{"compound": "Ba2BiInS5", "space_group": "Cmc21", "system": "La on Ba's site, site 4a at 0 0.13 0.37", "method": "r2SCAN+rVV10 with HSE06 band edges", "(0/+1) CTL above the VBM [eV]": 2.27, "(0/+1) CTL below the CBM [eV]": 0.01}
{"compound": "Mg2HgCdS4", "space_group": "I-42m", "system": "V_S defect", "method": "r2SCAN with HSE06 band edges", "remark": "further charges may be stable", "(0/+2) CTL above the VBM [eV]": 1.23, "(0/+2) CTL below the CBM [eV]": 1.36}